Calculated properties

Formula  Space group  Case  Method  Remark  Result
TaW7N8  Pm  bismuth on the tungsten site (Bi_W) (site 1 of 7), 1/14 substitution  DFT-PBEsol  doubtful: the cell isn't fully relaxed  electronic density of states near the Fermi level (within about 0.4 eV) 0.327 states/eV per atom
TiSnSe4  P21/m  In substituting for Sn, 25% In  PBE+D3(BJ)  -  electronic density of states near the Fermi level (within about 0.4 eV) 0.329 states/eV per atom
CuZnS2  P3m1  phosphorus on the sulfur site (P_S) (next to 1 Cu and 3 Zn), 12.5% P doping, +2% biaxial strain in the (0001) plane  DFT-r2SCAN  -  electronic density of states near the Fermi level (within about 0.4 eV) 0.593 states/eV per atom
B2 YCu  -  neutral missing copper atom (V_Cu), supercell of 32 atoms  DFT-r2SCAN  -  electronic density of states near the Fermi level (within about 0.4 eV) 0.659 states/eV per atom
YVSi2S2  P4mm  -  DFT-r2SCAN  -  electronic density of states near the Fermi level (within about 0.4 eV) 0.317 states/eV per atom; spin polarisation near the Fermi level 33.36 %; highest spin magnetic moment among all atomic sites 1.310 Bohr magnetons
NaCu4O4  P-3m1  -  WC  doubtful  electronic density of states near the Fermi level (within about 0.4 eV) 0.721 states/eV per atom
Co2Cu  P-3m1  Fe substituting for Co (site 1 of 4), 4.17% Fe  DFT-PBEsol  -  electronic density of states near the Fermi level (within about 0.4 eV) 0.901 states/eV per atom; spin polarisation near the Fermi level -52.75 %; total magnetization of the cell 38.29 Bohr magnetons; highest spin magnetic moment among all atomic sites 2.484 Bohr magnetons
Si3CGe2  Cm  -  GFN1-xTB (tight binding)  -  electronic density of states near the Fermi level (within about 0.4 eV) 0.111 states/eV per atom
LiPd2Sn  Fm-3m  gold on the palladium site (Au_Pd), 1/16 substitution  DFT-PBE  -  electronic density of states near the Fermi level (within about 0.4 eV) 0.399 states/eV per atom
CuGa2SiN4  P-6m2  neutral missing silicon atom (V_Si), supercell of 32 atoms  DFT-PBE  doubtful: the cell isn't fully relaxed  electronic density of states near the Fermi level (within about 0.4 eV) 0.401 states/eV per atom
LiZrNbCu  Pmm2  neutral niobium antisite on the lithium site (Nb_Li) (next to 2 Cu, 2 Li, 6 Nb and 1 Zr), supercell of 32 atoms  DFT-r2SCAN  -  electronic density of states near the Fermi level (within about 0.4 eV) 0.791 states/eV per atom
Ca3ZnCu2O6  P2/m  N substituting for O (site 3 of 4), 16.7% N  rev-vdW-DF2  -  electronic density of states near the Fermi level (within about 0.4 eV) 0.246 states/eV per atom
Ag3Bi  Pm-3m  lead on the bismuth site (Pb_Bi), 1/8 substitution  TPSS  -  electronic density of states near the Fermi level (within about 0.4 eV) 0.290 states/eV per atom
PdSe2  Pa-3  -  PW91  -  electronic density of states near the Fermi level (within about 0.4 eV) 0.560 states/eV per atom
Si2CGe  P3m1  -  DFT-PBE  -  electronic density of states near the Fermi level (within about 0.4 eV) 0.169 states/eV per atom
cupric oxide  P42/mmc  nitrogen on the oxygen site (N_O), doped with 12.5% nitrogen  DFT-PBE  -  electronic density of states near the Fermi level (within about 0.4 eV) 0.510 states/eV per atom
bct Sn  I4/mmm  (100) surface, 11.9 Å film  DFT-PBE  -  electronic density of states near the Fermi level (within about 0.4 eV) 0.624 states/eV per atom
AuAg  R-3m  Zn substituting for Au, 25% Zn  optB86b-vdW  -  electronic density of states near the Fermi level (within about 0.4 eV) 0.289 states/eV per atom
Li6CuAl  P-6m2  -  AM05  -  electronic density of states near the Fermi level (within about 0.4 eV) 0.374 states/eV per atom
FeNiN  P4/mmm  neutral iron antisite on the nickel site (Fe_Ni), supercell of 24 atoms  DFT-r2SCAN  -  electronic density of states near the Fermi level (within about 0.4 eV) 0.663 states/eV per atom; spin polarisation near the Fermi level -30.21 %; total magnetization of the cell 26.06 Bohr magnetons; highest spin magnetic moment among all atomic sites 2.790 Bohr magnetons
TaNbCN  P3m1  -  DFT-PBE  -  electronic density of states near the Fermi level (within about 0.4 eV) 0.401 states/eV per atom
Si4Ge3Sn  P3m1  neutral Si vacancy (next to 3 Ge and 1 Si), 32-atom cell  DFT-PBE  -  electronic density of states near the Fermi level (within about 0.4 eV) 0.162 states/eV per atom
ThHfPd6  P63/mmc  -  DFT-PBEsol  -  electronic density of states near the Fermi level (within about 0.4 eV) 0.254 states/eV per atom; energy relative to the composition-weighted average of ThPd3 and HfPd3 in their P63/mmc forms 31.14 meV/atom
TiVTe4  -  2D slab  DFT-PBEsol  -  electronic density of states near the Fermi level (within about 0.4 eV) 0.654 states/eV per atom; spin polarisation near the Fermi level 25.28 %; highest spin magnetic moment among all atomic sites 1.152 Bohr magnetons